* triclinic (NH<sub>4</sub>)<sub>4</sub>(HTeOF<sub>3</sub>)(HTeSO<sub>5</sub>F<sub>3</sub>)(SO<sub>4</sub>) (space group P1, no. 1): r²SCAN+rVV10 hole mass (at 7° from [1−1−1]) 20 m_e, hole mass (at 14° from [1−11]) 31 m_e
* monoclinic Rb<sub>2</sub>PbIn<sub>2</sub>O<sub>6</sub> (space group C2/m, no. 12): DFT (r2SCAN) hole mass (along b) 2.5 m_e, hole mass (along a) 5.0 m_e, hole mass (normal to the ab plane) 26 m_e
* triclinic C<sub>16</sub>H<sub>13</sub>NO<sub>5</sub> (space group P-1, no. 2): r²SCAN+rVV10 hole mass (at 26° from a) 3.5 m_e, hole mass (at 14° from [11−1]) 18 m_e
* monoclinic CuNiO<sub>2</sub> (space group C2/m, no. 12): r²SCAN+U hole mass (at 14° from the normal to the bc plane) 0.94 m_e, hole mass (at 14° from c) 2.7 m_e, hole mass (along b) 2.8 m_e
* monoclinic Cs<sub>2</sub>Cu<sub>2</sub>NpTe<sub>4</sub> (space group C2/m, no. 12): r²SCAN+rVV10 hole mass (along b) 0.36 m_e, hole mass (along a) 7.0 m_e
* monoclinic CaNp<sub>2</sub>Cl<sub>8</sub> (space group C2/m, no. 12): r²SCAN+rVV10 hole mass (along b) 3.5 m_e
* monoclinic NaV<sub>2</sub>O<sub>6</sub>H (space group C2/c, no. 15): DFT (r2SCAN) hole mass (at 17° from c) 10 m_e, hole mass (at 17° from the normal to the bc plane) 16 m_e, hole mass (along b) 20 m_e
* trigonal Nb<sub>3</sub>SeICl<sub>6</sub> (space group P3m1, no. 156): r²SCAN+rVV10 hole mass (in the ab plane) 9.5 m_e, hole mass (along c) 5.8 m_e
* monoclinic U<sub>2</sub>SnS<sub>6</sub> (space group C2/m, no. 12): r²SCAN+rVV10 hole mass (at 7° from the normal to the ab plane) 1.1 m_e, hole mass (along b) 1.8 m_e, hole mass (at 7° from a) 15 m_e
* NaLaW2O8 (space group I-4): DFT (r2SCAN) hole mass (in the ab plane) 2.8 m_e, hole mass (along c) 20 m_e
* monoclinic WO<sub>2</sub>F<sub>2</sub> (space group Cc, no. 9): r²SCAN+rVV10 hole mass (along b) 0.98 m_e, hole mass (along c) 1.4 m_e
* triclinic NiV<sub>3</sub>O<sub>8</sub> (space group P1, no. 1): r²SCAN+U hole mass (at 4° from a) 1.5 m_e, hole mass (at 34° from c) 14 m_e, hole mass (at 34° from the normal to the ac plane) 28 m_e
* monoclinic Rb<sub>4</sub>(O<sub>2</sub>)Br<sub>3</sub> (space group C2/c, no. 15): r²SCAN+rVV10 hole mass (along b) 41 m_e, hole mass (at 2° from c) 41 m_e
* Li2Fe(HPO4)(PO4) (space group P21): r²SCAN+U hole mass (at 12° from [101]) 2.0 m_e, hole mass (at 13° from [10−1]) 7.2 m_e, hole mass (along b) 11 m_e
* Mn2Nb2O7 (space group C2/m): r²SCAN+U hole mass (along b) 2.9 m_e, hole mass (at 2° from a) 7.6 m_e
* monoclinic Li<sub>2</sub>YScS<sub>4</sub> (space group P2/m, no. 10): DFT (r2SCAN) hole mass (normal to the bc plane) 0.49 m_e, hole mass (along c) 1.9 m_e, hole mass (along b) 1.9 m_e
* orthorhombic TlEuCl<sub>3</sub> (space group Cmcm, no. 63): r²SCAN+rVV10 hole mass (along c) 17 m_e, hole mass (along a) 18 m_e
* rhombohedral Eu<sub>6</sub>TeO<sub>12</sub> (space group R-3, no. 148): DFT (r2SCAN) hole mass (in the ab plane) 14 m_e, hole mass (along c) 3.0 m_e
* tetragonal ZnSb<sub>2</sub>O<sub>6</sub> (space group P4<sub>2</sub>/mnm, no. 136): DFT (r2SCAN) hole mass (in the ab plane) 1.1 m_e, hole mass (along c) 11 m_e
* monoclinic Pb<sub>2</sub>Bi<sub>2</sub>O<sub>7</sub> (space group Cm, no. 8): DFT (r2SCAN) hole mass (at 11° from the normal to the bc plane) 2.0 m_e, hole mass (along b) 2.3 m_e, hole mass (at 11° from c) 3.8 m_e
* orthorhombic Cs<sub>3</sub>Au<sub>2</sub>F (space group Cmcm, no. 63): DFT (r2SCAN) hole mass (along c) 0.60 m_e, hole mass (along a) 1.4 m_e
* orthorhombic KBrO<sub>4</sub> (space group Pnma, no. 62): DFT (r2SCAN) hole mass (along b) 6.4 m_e, hole mass (along c) 10 m_e, hole mass (along a) 28 m_e
* monoclinic Sr<sub>4</sub>Cu<sub>2</sub>O<sub>7</sub> (space group P2<sub>1</sub>/c, no. 14): DFT (r2SCAN) hole mass (along b) 1.0 m_e, hole mass (at 10° from c) 1.9 m_e, hole mass (at 10° from the normal to the bc plane) 12 m_e
* triclinic C<sub>22</sub>H<sub>4</sub>F<sub>8</sub>O<sub>2</sub> (space group P-1, no. 2): r²SCAN+rVV10 hole mass (at 4° from a) 4.3 m_e, hole mass (at 5° from the normal to the ac plane) 18 m_e